First-principles data

At the r2SCAN level, GeSi₂P₄ (space group P4̄2m, tetragonal) shows a theoretical bandgap of 0.00 eV.
According to r²SCAN+U, CeZrV2O6 (space group R3) has a theoretical bandgap of 0.61 eV.
According to GW (G0W0 from r²SCAN), 3R-ZrCl₂ (space group R3m, rhombohedral) has a theoretical bandgap of 1.53 eV.
According to HSE06, Ba₂LaInTe₄ (space group P2/m, monoclinic) has a theoretical bandgap of 0.43 eV.
At the HSE06 level, TlNdS₂ (space group R3̄m, rhombohedral) (remark: 4f levels left out) shows a theoretical bandgap of 2.16 eV.
According to HSE06, ZnInAsSe (space group R3m, rhombohedral) has a theoretical bandgap of 1.03 eV.
According to HSE06, Ca2NiPt3Sb4 (space group P-4m2) has a theoretical bandgap of 0.00 eV.
At the HSE06 level, CuRe₂(NH₃)₄O₈ (space group P1̄, triclinic) shows a theoretical bandgap of 3.87 eV.
At the HSE06 level, Na₂LaInCl₆ (space group R3, rhombohedral) shows a theoretical bandgap of 4.58 eV.
At the r²SCAN+rVV10 level, BaTi3Bi4 (space group Fmmm) shows a theoretical bandgap of 0.00 eV.
At the HSE06 level, C₈H₁₀N₂O₇S (space group P1̄, triclinic) shows a theoretical bandgap of 4.17 eV.
At the HSE06 level, BaGe₂P₂ (space group P4₂mc, tetragonal) shows a theoretical bandgap of 1.25 eV.
At the HSE06 level, KCeI₄ (space group C2/m, monoclinic) shows a theoretical bandgap of 3.40 eV.
At the HSE06 level, Rb₂Cr₃MoF₁₂ (space group C2/m, monoclinic) shows a theoretical bandgap of 0.00 eV.
According to HSE06, AgIn4AlSe8 (space group P-42m) has a theoretical bandgap of 1.35 eV.
At the HSE06 level, EuCrTeO₆ (space group P3̄1c, trigonal) shows a theoretical bandgap of 1.79 eV.
According to r2SCAN, Ga2Al (space group P4/mmm) has a theoretical bandgap of 0.00 eV.
At the HSE06 level, SrSnGe₂S₆ (space group C2/c, monoclinic) shows a theoretical bandgap of 2.05 eV.
At the HSE06 level, LaAuPb (space group P6₃/mmc, hexagonal) shows a theoretical bandgap of 0.00 eV.
According to HSE06, CsAgOsCl₆ (space group C2, monoclinic) has a theoretical bandgap of 1.58 eV.
At the HSE06 level, CsLaO₂ (space group P6₃/mmc, hexagonal) shows a theoretical bandgap of 4.26 eV.
According to HSE06, Ge₃Se₂I₂ (space group C2/m, monoclinic) has a theoretical bandgap of 1.13 eV.
According to HSE06, BaPdPbSn2 (space group I4mm) has a theoretical bandgap of 0.00 eV.
At the GW (G0W0 from HSE06) level, PbSn₃Te₄ (space group Cmmm, orthorhombic) shows a theoretical bandgap of 0.31 eV.